Computed values

monoclinic Be₃Cu in C2/m, no. 12, neutral Be vacancy (V_{Be}) (site 1 of 3), 24-atom cell, Cu-rich; LDA; defect formation enthalpy ΔH_f: 1.0 eV
orthorhombic Ga₄PAs₂Sb in Pmm2, no. 25, neutral As vacancy (V_{As}) (site 2 of 2), 32-atom cell, from the pure elements; PBEsol; defect formation enthalpy ΔH_f: 3.0 eV
monoclinic ordered Si₂.₅Ge₀.₅N₄ in Pm, no. 6, neutral N vacancy (V_{N}) (site 5 of 8), 28-atom cell, from the pure elements; LDA (remark: doubtful: it includes the strain energy of another functional's geometry); defect formation enthalpy ΔH_f: 6.1 eV
HfZrC2 in Pmmn, neutral C vacancy (next to 2 Hf and 4 Zr), 32-atom cell, from the pure elements; PET-MAD-S 1.6 (machine-learned potential); defect formation enthalpy ΔH_f: 1.1 eV
Cd2HgS3 in I-4m2, neutral Hg interstitial, under +1% of biaxial strain in the (001) plane, 30-atom cell, from the pure elements; PBEsol; defect formation enthalpy ΔH_f: 2.0 eV
In2GaAlO6 in P-6m2, neutral O vacancy (next to 1 Al), 30-atom cell, from the pure elements; PBE+D3(BJ) (remark: doubtful: it includes the strain energy of another functional's geometry); defect formation enthalpy ΔH_f: 4.7 eV
α-quartz silicon dioxide in P3₁21, no. 152, neutral Li interstitial (Liᵢ), 27-atom cell, O-rich; PBE+D3 (remark: doubtful: it includes the strain energy of another functional's geometry); defect formation enthalpy ΔH_f: 1.4 eV
rhombohedral AlB₅N₆ in R3, no. 146, neutral B vacancy (V_{B}) (site 1 of 3), 48-atom cell, from the pure elements; PET-OMat-S (machine-learned potential); defect formation enthalpy ΔH_f: 7.4 eV
InAlAsSb in Pmm2, neutral Al interstitial, 32-atom cell, from the pure elements; PET-OMAD-S (machine-learned potential); defect formation enthalpy ΔH_f: 1.8 eV
tetragonal ordered MgTe₀.₅S₀.₅ in P4̄m2, no. 115, neutral interstitial Mg (Mgᵢ), 32-atom cell, from the pure elements; LDA (remark: doubtful: it includes the strain energy of another functional's geometry); defect formation enthalpy ΔH_f: 2.1 eV
trigonal nickel monosulfide in P3̄m1, no. 164, neutral N interstitial (Nᵢ), 36-atom cell, Ni-rich; r2SCAN; defect formation enthalpy ΔH_f: 2.3 eV
triclinic Al₄P₂AsSb in P1, no. 1, neutral interstitial Al (Alᵢ), 32-atom cell, from the pure elements; MACE-MPA-0 (machine-learned potential); defect formation enthalpy ΔH_f: 1.8 eV
monoclinic Zr₂Nb₃CN₄ in Cm, no. 8, neutral Nb antisite on the Zr site (Nb_{Zr}) (next to 6 N), 30-atom cell, from the pure elements; SevenNet-0 (machine-learned potential); defect formation enthalpy ΔH_f: 1.7 eV
orthorhombic NbTaTi₂Si₄ in Pmmm, no. 47, neutral Nb antisite on the Si site (Nb_{Si}) (site 2 of 2), 32-atom cell, from the pure elements; PBEsol; defect formation enthalpy ΔH_f: 1.2 eV
monoclinic MgSn₃O₄ in P2₁/m, no. 11, neutral O vacancy (V_{O}) (site 1 of 4), 32-atom cell, from the pure elements; LDA (remark: doubtful: it includes the strain energy of another functional's geometry); defect formation enthalpy ΔH_f: 4.5 eV
Li6AgZn in R-3m, neutral Li interstitial, 32-atom cell, from the pure elements; PBE (remark: doubtful: it includes the strain energy of another functional's geometry); defect formation enthalpy ΔH_f: 1.1 eV
trigonal NbMoSSe₃ in P3m1, no. 156, neutral Nb vacancy (V_{Nb}), 24-atom cell, from the pure elements; rev-vdW-DF2; defect formation enthalpy ΔH_f: 3.9 eV
BaAl2B2O7 in R32, neutral O vacancy (2-fold site), 48-atom cell, from the pure elements; PBEsol; defect formation enthalpy ΔH_f: 5.5 eV
Sc4Ir7Si6 in Im-3m, neutral Sc-on-Si antisite, 34-atom cell, from the pure elements; PET-OMat-S (machine-learned potential); defect formation enthalpy ΔH_f: 1.2 eV
antifluorite rubidium telluride, neutral Te vacancy (V_{Te}), 24-atom cell, Te-rich; PBEsol; defect formation enthalpy ΔH_f: 3.5 eV
monoclinic VNbO₄ in P2₁/c, no. 14, neutral Nb vacancy (Vac_{Nb}), 36-atom cell, from the pure elements; r2SCAN (remark: doubtful: it includes the strain energy of another functional's geometry); defect formation enthalpy ΔH_f: 5.7 eV
rhombohedral BFO, neutral Bi vacancy (V_{Bi}), 30-atom cell, from the pure elements; r2SCAN (remark: doubtful: it includes the strain energy of another functional's geometry); defect formation enthalpy ΔH_f: 5.7 eV
orthorhombic boron phosphide in Imm2, no. 44, neutral Li interstitial (Liᵢ), under -1.2% of biaxial strain in the (110) plane, 32-atom cell, B-rich; PBE+D3(BJ) (remark: doubtful: it includes the strain energy of another functional's geometry); defect formation enthalpy ΔH_f: 1.6 eV
t-hafnia, neutral Hf vacancy (V_{Hf}), 24-atom cell, Hf-rich; PW91 (remark: doubtful: it includes the strain energy of another functional's geometry); defect formation enthalpy ΔH_f: 16.0 eV
trigonal Si₃C in P3m1, no. 156, neutral C antisite on the Si site (C_{Si}) (site 3 of 9), 36-atom cell, C-rich; PET-MAD-S 1.6 (machine-learned potential); defect formation enthalpy ΔH_f: -0.7 eV
rhombohedral GeSb₂Se₂Te₂ in R3m, no. 160, neutral H interstitial (Hᵢ), 28-atom cell, from the pure elements; rVV10; defect formation enthalpy ΔH_f: 0.8 eV
rhombohedral GaBAs₂ in R3m, no. 160, neutral As antisite on the B site (As_{B}), 28-atom cell, from the pure elements; LDA (remark: doubtful: it includes the strain energy of another functional's geometry); defect formation enthalpy ΔH_f: 0.1 eV
tetragonal HfZrGe₂O₈ in I4̄, no. 82, neutral O vacancy (V_{O}) (site 1 of 2), 24-atom cell, from the pure elements; SevenNet-0+D3(BJ) (machine-learned potential); defect formation enthalpy ΔH_f: 4.2 eV
alpha-germanium monoselenide in Pnma, no. 62, neutral interstitial Ge (Geᵢ), 32-atom cell, Se-rich; LDA (remark: doubtful: it includes the strain energy of another functional's geometry); defect formation enthalpy ΔH_f: 1.5 eV
trigonal Cd₃SSeTe in P3m1, no. 156, neutral Cd vacancy (V_{Cd}) (next to 1 S and 3 Te), 24-atom cell, from the pure elements; PBE; defect formation enthalpy ΔH_f: 2.3 eV
Ge4SSeTe2 in Pm, neutral Se interstitial, under -1.5% of biaxial strain in the (010) plane (on the ordered crystal's own axes), 32-atom cell, from the pure elements; PBEsol; defect formation enthalpy ΔH_f: 1.1 eV
LuInAsCl, neutral As antisite on the In site (As_{In}) in a sheet, 36-atom cell, from the pure elements; MACE-MPA-0 (machine-learned potential); defect formation enthalpy ΔH_f: 0.8 eV